r²SCAN+rVV10 predicts that the reaction Na-O + H2O → Na-OH + H-O of one molecule with one Na-O bond in vitreous Na2Si2O5 (at one 2.2 Å bond picked for a low transition state and for a low product, with the attacked Na bonded to 3 O, and the leaving O to 1 Si and 2 Na at angles of 87° and 145° to the bond, before the molecule comes) (remark: a learned potential made the glass) has an attacked-Na Bader charge of 0.89 e and a leaving O Bader charge of -1.62 e.